Computed values

hydroxyl-terminated α-Al$_2$O$_3$(0001) at a bridging OH coverage of 15.3 nm⁻², Al atom (in C4H10AlO; bonded to O and C, and to 3 O of the surface) of the adsorbed product of the step O-H* + AlMe2(OiPr) → O-AlMe(OiPr)* + CH4, surface concentration Γ = 0.73 nm⁻² by r²SCAN ΔSCF on r²SCAN+rVV10 geometries (remark: its lab check passed, but had no case like this; its calibration, in a metal, may not carry over; the product may have lower forms) → core-level Al 2p3/2 binding energy (from the vacuum level of the adsorbate-free surface, calibrated to one measured line) 77.53 eV
clean (111) surface of aluminum, surface Al atom (bonded to 9 Al, and to O of the adsorbate; level with the adsorbate-free surface's top heavy atom; one of 4 alike) beside the adsorbed product of the step O2 → O* + O* (O2 dissociates at its O-O bond), surface concentration Γ = 0.91 nm⁻² by PBEsol ΔSCF on r²SCAN+rVV10 geometries (remark: its lab check passed, but had no case like this; the product may have lower forms) → core-level Al 2p3/2 binding energy (from the Fermi level, calibrated to one measured line) 73.07 eV, core-level Al 2p3/2 binding-energy shift (relative to the substrate's own line) 0.43 eV